1. TiTaMo2 (F-43m): r2SCAN D<sub>calc</sub> 10.77 g cm⁻³, mean nearest-neighbour distance 2.761 Å, cell length a 6.377 Å, average distance from the Mo site to its 8 nearest neighbors 2.761 Å
2. YIn<sub>2</sub>ScN<sub>4</sub> (Pm): HSE06 D<sub>calc</sub> 5.548 g cm⁻³, mean nearest-neighbour distance 2.136 Å, cell length a 5.519 Å, unit-cell parameter b 3.622 Å, length of lattice vector c 6.282 Å, conventional unit-cell parameter β 90.09 degrees